Computed values

MgNiRh2 (I-4m2)
functional: r2SCAN meta-GGA
Fermi-level density of states: 0.91 per eV per atom

LaPt₃Sn (I4mm)
functional: r2SCAN meta-GGA
Fermi-level density of states: 0.47 per eV per atom